Calculated properties

crystal & symmetry & system & method & remark & result & experiment \\
\hline
Na$_4$FeO$_3$ & Cc & - & PBEsol & - & magnetic moment 0.5 μ_B/atom & - \\
IrSbTe & Pca2$_1$ & - & PBEsol & doubtful & hole effective mass (harmonic mean over directions) 0.287 m_e & - \\
Sc$_3$AlO$_6$ & R3 & - & PBEsol & doubtful & hole effective mass (harmonic mean over directions) 1.290 m_e & - \\
LaVSe2Te2 & P-6m2 & - & PET-OMat-S (machine-learned potential) & doubtful: it includes the strain energy of another functional's geometry & formation enthalpy -0.7 eV atom⁻¹ & - \\
SrPbZr2O6 & I-42m & - & PBEsol & - & frequency of the lowest Γ-point optical mode (negative values denote imaginary frequencies) -92.12 cm-1 & - \\
CoAg$_3$Cu$_2$ & P4mm & at 4.5 GPa & SCAN & - & average DOS within approximately ±0.2 eV of the Fermi level 0.562 states/eV per atom; electron spin polarization in an energy window around E$_F$ -48.95 %; maximum site-projected spin moment 1.959 μB & - \\
SrCeCuO$_4$ & I4mm & - & rVV10 & doubtful & average DOS within approximately ±0.2 eV of the Fermi level 0.568 states/eV per atom & - \\
YZrPt$_4$ & F$\bar{4}$3m & at 15 GPa & PBEsol & - & average DOS within approximately ±0.2 eV of the Fermi level 0.571 states/eV per atom & - \\
ceria (CeO$_2$) & - & +1.5% isotropic strain within the (111) plane & PBEsol & - & lattice parameter along the a axis 5.423 Å; ρ 7.172 g/cm3; mean distance to the closest neighbouring atom 2.305 Å; smallest first-neighbour distance of oxygen 2.305 Å; distance from O to its farthest first-shell neighbor 2.363 Å; (111) out-of-plane strain -1.620 % & unstrained CeO2 (cerianite, Fm-3m): a = 5.411 Å; unstrained CeO2 (fluorite, Fm-3m): density = 7.216 g/cm³ (299 K, X-ray density) \\
CuIn3 & I4/mmm & - & optB88-vdW & - & atomic volume 23 Å^3/atom & - \\
InGaSeTe & - & 2D sheet, in-plane strain: -1.2%, biaxial & PET-MAD-S 1.6 (machine-learned potential) & - & strain energy per atom 2.236 meV atom⁻¹; average in-plane stress (tensile positive) -0.867 N/m & - \\
Na$_4$MoWO$_8$ & F$\bar{4}$3m & +1.2% uniaxial deformation along [110] & r2SCAN & - & strain energy per atom 0.484 meV atom⁻¹; uniaxial stress (+ tensile, − compressive) 1.044 GPa & - \\